crystal	space group	experiment	method	remark	formation energy [eV/atom]
ordered NbAs0.5P0.5	Imm2, orthorhombic	-	LAK	-	-0.85
CdInAlTe4	I-4	-	r2SCAN	-	-0.55
Nb4CN3	Fmm2, orthorhombic	-	RPA@r2SCAN	-	-1.00
Mg2FeH6	Fm-3m, cubic	formation enthalpy -232.2 kJ/mol	PBEsol	-	-0.38
Hf2RuRh	Fm-3m, cubic	-	HSE06	-	-0.97
Cs2HgSnS4	C2	-	PET-OMat-S (machine-learned potential)	-	-0.75
chalcopyrite MgGeAs2	-	-	vdW-DF3-opt2	-	-0.26
RuPt3	I4/mmm, tetragonal	-	PET-MAD-S 1.6 (machine-learned potential)	-	0.03
AgAlS2	P63/mmc, hexagonal	-	r2SCAN+D4	-	-0.92
TiPtAl	P63/mmc, hexagonal	-	PBEsol	-	-0.93
ordered HfTe0.75Se0.25	C2, monoclinic	-	RPA@r2SCAN	-	-0.82
double antiperovskite Na6OSI2	-	-	SCAN+rVV10	-	-1.47
BaAuAs	P-6m2, hexagonal	-	PET-OMat-S (machine-learned potential)	-	-0.91
Ba2RuCuN	P4/mmm	-	PBEsol	-	-0.19
HfNi2P2	P-3m1, trigonal	-	mBEEF	-	-0.84
TaO2At	Cmcm	-	PBEsol	doubtful: it includes the strain energy of another functional's geometry	-2.21